Calculated properties

Cr2FeRhN [P4/mmm, #123], point defect V_Cr^{0}, 30-atom simulation cell by DFT (PBEsol) (remark: doubtful) → mean outward displacement of first-shell atoms from the defect site -0.131 angstrom, largest host-atom relaxation distance 0.136 angstrom